Simulation summary

Crystal & Space group & System & Method & Result \\
\hline
Cu$_{3}$Hf$_{2}$Pd & P4mm & - & DFT (PBEsol) & lowest zone-center optical phonon frequency (negative if imaginary) 77.50 cm⁻¹; basal-plane resistivity due to electron-phonon scattering at 300 K 23.79 uOhm cm; phonon-limited resistivity along the c axis at 300 K 75.80 uOhm cm; EPC constant λ 0.305; electronic MFP λ$_{e}$ (T = 300 K) 8.277 nm \\
CdHgSe$_{4}$Sn$_{2}$ & C2/m & - & DFT (r2SCAN) & lowest zone-center optical phonon frequency (negative if imaginary) -33.41 cm⁻¹ \\
Cd$_{2}$MgSe$_{6}$Zn$_{3}$ & P3m1 & - & PET-MAD-S 1.6 (machine-learned potential) & lowest zone-center optical phonon frequency (negative if imaginary) 25.62 cm⁻¹; lattice thermal conductivity at 300 K, averaged over x, y and z 5.684 W m⁻¹ K⁻¹; in-plane (⊥ c) lattice thermal conductivity at 300 K 6.222 W m⁻¹ K⁻¹; κ$_{ph}$ ∥ c at 300 K 4.608 W m⁻¹ K⁻¹; Tr(κ$_{L}$)/3 at 300 K with zero isotopic mass variance 5.896 W m⁻¹ K⁻¹ \\
NaTlFe2Te4 & C2 & - & DFT (PBEsol) & lowest zone-center optical phonon frequency (negative if imaginary) 18.92 cm⁻¹ \\
Ru$_{2}$SiV & P4/mmm & - & DFT (LDA) & lowest zone-center optical phonon frequency (negative if imaginary) 150.0 cm⁻¹ \\
CrNi$_{3}$Zn$_{2}$ & P4/mmm & keeping the MoNi$_{3}$Zn$_{2}$ lattice & DFT (PBEsol) & lowest zone-center optical phonon frequency (negative if imaginary) 101.1 cm⁻¹ \\
cubic Laves phase Co$_{2}$Nb & - & under uniaxial strain of +1% in the [111] direction & SevenNet-0 (machine-learned potential) & lowest zone-center optical phonon frequency (negative if imaginary) 51.04 cm⁻¹ \\
BeCN2 & I-4m2 & - & DFT (r2SCAN) & lowest zone-center optical phonon frequency (negative if imaginary) 366.4 cm⁻¹; lattice thermal conductivity at 300 K, averaged over x, y and z 50.75 W m⁻¹ K⁻¹; in-plane (⊥ c) lattice thermal conductivity at 300 K 55.98 W m⁻¹ K⁻¹; κ$_{ph}$ ∥ c at 300 K 40.30 W m⁻¹ K⁻¹; Tr(κ$_{L}$)/3 at 300 K with zero isotopic mass variance 50.87 W m⁻¹ K⁻¹ \\
PbSi$_{5}$ & C2/m & (001) biaxial strain, ε = +2.4% & DFT (PBEsol) & lowest zone-center optical phonon frequency (negative if imaginary) 36.65 cm⁻¹ \\
AlGaS$_{3}$ & Cc & +1.5% strain along [001], no Poisson relaxation & DFT (PBEsol) & lowest zone-center optical phonon frequency (negative if imaginary) 73.59 cm⁻¹; one-third of the trace of the high-frequency dielectric tensor 5.626; zero-frequency electronic refractive index (directional average) 2.372 \\
In$_{2}$Te & R$\bar{3}$m & - & DFT (r2SCAN) & lowest zone-center optical phonon frequency (negative if imaginary) 44.69 cm⁻¹ \\
Al$_{4}$As$_{4}$InP & R3m & - & DFT (r2SCAN) & lowest zone-center optical phonon frequency (negative if imaginary) 43.30 cm⁻¹; lattice thermal conductivity at 300 K, averaged over x, y and z 25.52 W m⁻¹ K⁻¹; in-plane (⊥ c) lattice thermal conductivity at 300 K 32.82 W m⁻¹ K⁻¹; Tr(κ$_{L}$)/3 at 300 K with zero isotopic mass variance 25.54 W m⁻¹ K⁻¹ \\